First-principles data

SiH₂* → SiH* + H* on the Si-terminated C54-TiSi₂(111) surface
functional: rev-vdW-DF2
remark: the surface itself rearranges
r(Si···H) of the scissile bond in the transition structure: 1.94 Å
imaginary frequency of the transition state (magnitude, rigid slab): 465 cm⁻¹
Bader charge on the adsorbate in the transition state (net): -0.49 e
zero-point energy correction to the forward activation energy: -0.06 eV

loss of one H atom from adsorbed Si₂H₆ to the Mo(110) surface, leaving SiH₃SiH₂* and H*, at a fluorine precoverage of 10.7 atoms per nm², lateral cell area: 1.12 nm²
functional: rev-vdW-DF2
remark: the layer has a lower arrangement that the search missed
r(Si···H) of the scissile bond in the transition structure: 1.71 Å
imaginary frequency of the transition state (magnitude, rigid slab): 66 cm⁻¹
Bader charge on the adsorbate in the transition state (net): -0.02 e
zero-point energy correction to the forward activation energy: -0.01 eV